At the HSE06 (relaxed in HSE06) level, low-density amorphous InGaZnO4 (mass density 5.53 g/cm³) containing an H_i defect (remark: a learned potential made the glass; not checked against measurements; the RPA puts such levels lower in energy) shows a sample-to-sample standard deviation of the transition level ε(+1/-1) between the lowest-energy sites of the respective charge states, with only the hydride counted at q = -1 of 0.10 eV.
According to PBEsol, the Σ29 (423)[11-2] symmetric tilt grain boundary in bcc W (remark: not checked against measurements) has a work of separation (W_sep) of 5.32 J m-2.
At the r²SCAN+rVV10 with PBEsol's Born charges and ε∞ level, a rutile-based superlattice of TiO2 and SnO2 layered parallel to the (110) plane (2 and 2 cation planes in turn, stress-free, space group P-1, the ideal rutile cell's axes a ≤ b, single domain at 0 K and fixed strain) (remark: this method missed its lab check; undoped rutile TiO2 comes out much too soft) shows an out-of-plane dielectric constant between fields of ±1 MV/cm of 22.6, an induced dipole moment per unit volume perpendicular to the layers at 1 MV/cm of 1.91 μC/cm² and a W_st (1 MV/cm, E ⊥ layers) of 0.95 J/cm³.
At the HSE06-D3//r²SCAN+rVV10 level, a single Cl atom on clean rutile-phase GeO2(110) (coverage 0.93 per nm²) (remark: not checked against measurements; depends on the slab's thickness) shows an adsorption energy (negative if bound) of -0.98 eV and a ΔE_ads relative to ½ Cl2(g) of 0.33 eV.
At the harmonic transition-state theory on RPBE//rev-vdW-DF2 level, the reaction Ti(HN(CH3)2)(NH2)(Cp)* → Ti(NH2)(Cp)* + HN(CH3)2* on N/Ti-terminated TiN(100) shows a log₁₀ of the forward rate constant k_f (s⁻¹) at 200 °C of 13.0, a log₁₀ of the forward rate constant k_f (s⁻¹) at 300 °C of 13.1, a log₁₀ of the forward rate constant k_f (s⁻¹) at 400 °C of 13.1 and a log10 of the reverse rate coefficient in s⁻¹ per surface site at 300 °C, for unit coverages of the reacting species of 8.3.
According to rev-vdW-DF2//r²SCAN+rVV10, the reaction O-[C5H13O2Si]* + MoCl5 → O-MoCl4* + [C5H13O2Si]Cl* at a full inhibitor layer of trimethoxy(propyl)silane (bound by Si(nPr)(OMe)3 + H* → SiC5H13O2* + CH4O; 2.0 per nm²), less one molecule per cell, on amorphous TiO2 with 4.1 OH/nm² (1.46 nm² cell) (remark: not checked against measurements; from a constrained structure, not a true saddle; one patch of a glass that a learned potential made; the true top may be higher) has a transition-state energy referenced to the reactants at infinite separation of 0.03 eV and a barrier height measured from the adsorbed state of 1.35 eV.
According to r²SCAN+rVV10, InCl3 adsorbed on bare Ir(111) (coverage 0.98 per nm², intact) (remark: at best metastable, as a reacted form is lower in r2SCAN+rVV10) has a distortion energy of the surface on adsorption of 0.15 eV, an energy cost of distorting the adsorbate from its free geometry to its adsorbed geometry of 2.12 eV, an adsorbate-surface interaction energy E_int at the adsorbed geometry of -5.13 eV, a nonlocal vdW term of the adsorption energy of -0.63 eV, a change in zero-point energy upon adsorption of 0.02 eV and a highest-frequency harmonic mode of the adsorbate of 375 cm-1.
At the transition-state theory on r²SCAN+rVV10 level, the reaction C2H5* + H* → C2H6(g) (recombinative desorption) at two neighbouring top atoms (Ga-C2H5 and Ga-H) on GaN(0001) with H background coverage around the reaction site (H on three top atoms in four, 1.05 nm² cell) (remark: this method missed its lab check on barriers) shows a log10 of the rate coefficient for crossing the barrier, in s⁻¹, at 700 °C of 1.0, a log10 of the rate coefficient for crossing the barrier, in s⁻¹, at 900 °C of 3.1 and a log10 of the rate coefficient for crossing the barrier, in s⁻¹, at 1100 °C of 4.6.
According to r²SCAN+rVV10, an F atom (in CHF; bonded to C) of reacted CF2 (split into CHF (with H from the slab, on O) and F (on Hf)) on hydroxylated monoclinic HfO2(-111) surface (2.3 terminal OH/nm², 2.3 bridging OH/nm²) (coverage 0.76 per nm²) (remark: other products may be lower) has a bonded F–C distance of 1.31 Å and a height z (z = 0 at the top heavy atom of the adsorbate-free surface) of 1.7 Å.
At the PBEsol level, cerium-doped ZrO2 in the polar Pca2_1 phase, Ce on 6.25% of cation sites ((111) film at -3% biaxial strain, one quasi-random Zr30Ce2O64 cell, single domain, axis 1 the long one and 3 along the polarization as counted from fluorite) (remark: not checked against measurements) shows an elastic constant C44 of 78 GPa, an elastic constant C55 of 83 GPa and an elastic constant C66 of 120 GPa.
At the rev-vdW-DF2 level, surface-bound CH2C(CH2)NH2 on silicon-terminated CoSi2(111) (remark: this method missed its lab check) shows a formation energy (gas-phase references: CH4, NH3, H2) of 2.30 eV.
According to rev-vdW-DF2//r²SCAN+rVV10, the reaction Ru(EtCp)(NC4H4) → Ru(NC4H4)* + EtCp* (Ru(EtCp)(NC4H4) = (ethylcyclopentadienyl)(pyrrolyl)ruthenium) on bare Cu(111) (0.88 nm² cell) (remark: r2SCAN+rVV10 missed its lab check on barriers; a lower, reacted state exists; crowded by its periodic images; the saddle may be that of another motion) has a barrier height measured from the adsorbed state of 2.48 eV.
According to transition-state theory on r²SCAN-D4//PBE0-D3(BJ), the gas-phase reaction Pb(NEt2)4 → Pb(NHEt)(NEt2)3 + C2H4 (remark: not checked against measurements) has a log10 of the high-pressure-limit rate constant in s⁻¹ at 200 °C of -9.2, a log10 of the high-pressure-limit rate constant in s⁻¹ at 300 °C of -5.3 and a log10 of the high-pressure-limit rate constant in s⁻¹ at 400 °C of -2.5.
According to r2SCAN, interstitial F at the Σ5 (310)[001] STGB in L1_2-ordered Al3Sc (one solute atom per 1.06 nm²) (remark: not checked against measurements) has a ΔE_seg for the preferred segregation site, vs an interstitial site in bulk Al3Sc (<0 = bound) of -1.47 eV.
According to r²SCAN+rVV10, one Ar atom in fluorosilicate glass (SiOF) with 7 atomic percent fluorine (model composition Si36F8O68) (at one cell's bottleneck, in a ring of 8 Si and 8 O atoms, centred 2.44 Å from the nearest atom of the undisturbed glass, closest contact Ar to O 2.76 Å) (remark: the glass is a bond-switching model) has a length of the diffusive jump over the energy barrier of 4.7 Å, a maximum net displacement of a glass atom in the jump over the barrier of 0.3 Å, a diffusion barrier of that individual hop from its less stable site, with coarser settings of 0.21 eV and a single-hop migration barrier from the deeper site (coarser settings) of 0.70 eV.
At the r²SCAN+rVV10 on rev-vdW-DF2 geometries level, an ordered monolayer of the thiol C2H6S (R-SH → RS* + H*, R = ethyl, H* on a surface anion) on bare (0001) surface of α-Al2O3 (remark: this kind of calculation missed its lab check) shows a grafting density giving the lowest per-molecule energy (of 2.56, 3.41 and 5.11) of 2.56 molecules/nm².